Computed values

r2SCAN+rVV10//rev-vdW-DF2 predicts that CH3CH2O adsorbed on Mo(110) with a precoverage of 1.7 C6H6 nm⁻² (1.75 nm² cell) (remark: the same calculation in rev-vdW-DF2 missed its lab check on clean surfaces; the clean surface's cell may differ in width) has an adsorption energy relative to that on the clean surface (positive = destabilized) of 0.13 eV.